First-principles data

PuBr3 in C2/m by r2SCAN+rVV10 → in-plane hole effective mass 6.6 m_e, hole density-of-states effective mass 4.2 m_e, valence band effective density of states N$_v$ at 300 K 2.2e+20 per cm³, splitting between the top valence band and the next same-spin band 0.03 eV, absolute VBM↑–VBM↓ separation 1.09 eV
Ca$_3$Pd$_2$Zn$_3$ in Cmcm, No. 63 by DFT (r2SCAN) → density of states at the Fermi level 0.47 per eV per atom
CoNiP in F$\bar{4}$3m, No. 216 by hybrid DFT (HSE06) → computed bandgap 0.00 eV
LaCu2InSi in P4/nmm by DFT (r2SCAN) → single-crystal elastic constant C11 172 GPa, single-crystal elastic constant C12 46.0 GPa, single-crystal elastic constant C13 69.0 GPa, single-crystal elastic constant C33 147 GPa, single-crystal elastic constant C44 64.9 GPa, single-crystal elastic constant C66 54.8 GPa